DFT-PBEsol run on Mg2Ni (space group I4/mcm), at 20 GPa (remark: doubtful: it includes the strain energy of another functional's geometry) finished: enthalpy relative to the P6222 structure = 8.17 meV/atom
DFT-PBE run on rutile SnO2, under an applied pressure of 6 GPa finished: enthalpy relative to the P6222 structure = -734.9 meV/atom